Simulation summary

MS-PBEl gives As2 Cs2 In2 O1 (space group C2/m, #12) (remark: doubtful: it includes the strain energy of another functional's geometry) a heat of formation of -0.74 eV per atom.
N12 predicts that CdSe (space group P42/mnm) (remark: doubtful: it includes the strain energy of another functional's geometry) has a heat of formation of -0.50 eV per atom. Measurements on CdSe (P63mc) find a formation enthalpy of -136 kJ/mol.
HSE06 hybrid DFT gives C1 Sc2 (space group R$\bar{3}$m, #166) (remark: doubtful: it includes the strain energy of another functional's geometry) a heat of formation of -0.63 eV per atom.
r2SCAN meta-GGA predicts that antifluorite K$_{2}$IrBr$_{6}$ has a heat of formation of -1.21 eV per atom.
r2SCAN meta-GGA gives Ca1 S5 Sn2 (space group P$\bar{1}$, #2) a heat of formation of -0.92 eV per atom.
r2SCAN+D3(BJ) gives Se6 Sn2 V1 (space group C2/m, #12) a heat of formation of -0.51 eV per atom.
BLYP gives Rh2 Ta1 Zn1 (space group I4/mmm, #139) (remark: doubtful: it includes the strain energy of another functional's geometry) a heat of formation of -0.51 eV per atom.
WC predicts that Ag3 Au1 Cd2 O8 (space group P$\bar{1}$, #2) (remark: doubtful: it includes the strain energy of another functional's geometry) has a heat of formation of -0.41 eV per atom.